When Mg-doped polar orthorhombic HfO₂ (Pca2₁) with Mg on 3.12% of cation sites and charge-compensating vacancies on 1.56% of O sites ((001)-oriented film at -2% biaxial strain, single Hf₃₁MgO₆₃ special quasirandom structure) is calculated with r²SCAN (remark: not checked against measurements), the computed bandgap (counting any defect levels) is 4.30 eV.

We ran HSE06 on r2SCAN+rVV10 geometries on Sr-doped polar orthorhombic ZrO₂ (Pca2₁) with Sr on 3.12% of cation sites and charge-compensating vacancies on 1.56% of O sites ((001) film under -1% biaxial strain, one quasirandom Zr₃₁SrO₆₃ supercell, lowest of the unconstrained polarization-reversal paths found, 32 f.u. reversed) and found that its computed bandgap (at the transition state) is 5.22 eV.

When a 4-layer stack of H-MoTe2 in AbA CaC BcB CbC stacking (sites lettered from the bottom, anions in capitals) is calculated with LDA (remark: not checked against measurements), the computed bandgap is 0.75 eV.

We ran HSE06 on r2SCAN+rVV10 geometries on tetragonal (P42/nmc) HfO2 with Al on 6.25% of the cation sites and compensating vacancies on 1.56% of the O sites, with the dopants filling adjacent cation planes in turn, normal to the polar phase's c axis (stress-free, Hf30Al2O63 cell) (remark: not checked against measurements; the tetragonal cell is distorted, and is tetragonal only on average) and found that its computed bandgap (counting any defect levels) is 5.96 eV.

We ran HSE06 on r2SCAN+rVV10 geometries on layered hexagonal AlN (layers constrained to be planar) co-doped with 4.17% Hf on the cation sublattice and 4.17% C on the anion sublattice (fully relaxed, single Al₄₆Hf₂C₂N₄₆ SQS) (remark: this method missed its lab check) and found that its computed bandgap (counting any defect levels) is 4.42 eV.

When polar orthorhombic (Pca21) ZrO₂ with Ge on 6.25% of the cation sites ((111)-oriented film at -2% biaxial strain, single Zr₃₀Ge₂O₆₄ special quasirandom structure) is calculated with PBEsol (remark: not checked against measurements), the computed bandgap (counting any defect levels) is 3.66 eV.

When Pca2_1 HfO₂ with 12.5 cat.% Al filling consecutive cation layers one by one along the a axis and compensating V_O on 3.12% of O sites (zero stress, Hf₂₈Al₄O₆₂ supercell, homogeneous polarization switching via the tetragonal phase) is calculated with HSE06 on r2SCAN+rVV10 geometries (remark: the tetragonal structure is distorted), the computed bandgap (at the transition state) is 5.81 eV.

We ran HSE06 on r2SCAN+rVV10 geometries on Zn+Nb co-substituted GaN in the zinc blende structure (cation site fractions: Zn 16.7%, Nb 8.33%) (fully relaxed, single Ga₃₆Zn₈Nb₄N₄₈ SQS) (remark: this method missed its lab check) and found that its computed bandgap (counting any defect levels) is 1.53 eV.

We ran HSE06 on r2SCAN+rVV10 geometries on zinc-blende-type Al₀.₆₇Sc₀.₃₃N alloyed with Lu at a cation fraction of 16.7% (fully relaxed, single Al₂₄Sc₁₆Lu₈N₄₈ SQS) (remark: this method missed its lab check) and found that its computed bandgap (counting any defect levels) is 3.65 eV.

When wurtzite AlN with Nd on 16.7% of the cation sites (stress-free, one quasi-random Al40Nd8N48 cell, lowest unconstrained path found for polarization reversal in 48 formula units) is calculated with HSE06 on r2SCAN+rVV10 geometries (remark: the saddle is unconfirmed; 4f levels left out), the computed bandgap (at the transition state) is 3.74 eV.

When wurtzite GaN with Zn on 4.17% of the cation sites and Ta on 2.08% of the cation sites (stress-free, one quasi-random Ga45Zn2TaN48 cell) is calculated with HSE06 on r2SCAN+rVV10 geometries (remark: this method missed its lab check), the computed bandgap (counting any defect levels) is 3.04 eV.

When cadmium-doped tetragonal ZrO₂ (space group P42/nmc) with Cd on 9.38% of its cation sites and compensating vacancies on 4.69% of its O sites (fully relaxed, single Zr₂₉Cd₃O₆₁ SQS) is calculated with HSE06 (remark: not checked against measurements; the tetragonal cell is distorted, and is tetragonal only on average), the computed bandgap (counting any defect levels) is 4.94 eV.

When monoclinic P21/c ZrO₂ co-doped with Al (9.38%) and V (9.38%) on the cation sublattice (fully relaxed, single Zr₂₆Al₃V₃O₆₄ SQS) is calculated with HSE06 on r2SCAN+rVV10 geometries (remark: not checked against measurements), the computed bandgap (counting any defect levels) is 3.56 eV.

We ran HSE06 on r2SCAN+rVV10 geometries on beryllium-doped tetragonal Hf₀.₅Zr₀.₅O₂ (space group P42/nmc) with Be on 3.12% of its cation sites and compensating vacancies on 1.56% of its O sites (epitaxial constraint: polar phase (001), biaxial strain 0%, orientation of lowest energy for this phase, 1 SQS, Zr₁₆Hf₁₅BeO₆₃) (remark: not checked against measurements; the tetragonal cell is distorted, and is tetragonal only on average) and found that its computed bandgap (counting any defect levels) is 5.69 eV.

We ran HSE06 on dysprosium-doped tetragonal Hf₀.₅Zr₀.₅O₂ (space group P42/nmc) with Dy on 6.25% of its cation sites and compensating vacancies on 1.56% of its O sites (fully relaxed, single Hf₁₅Zr₁₅Dy₂O₆₃ SQS) (remark: not checked against measurements; 4f levels left out) and found that its computed bandgap (counting any defect levels) is 5.84 eV.

We ran HSE06 on r2SCAN+rVV10 geometries on Zn-doped polar orthorhombic ZrO₂ (Pca2₁) with Zn on 3.12% of cation sites and charge-compensating vacancies on 1.56% of O sites ((111)-oriented film at 0% biaxial strain, single Zr₃₁ZnO₆₃ special quasirandom structure) (remark: not checked against measurements) and found that its computed bandgap (counting any defect levels) is 5.04 eV.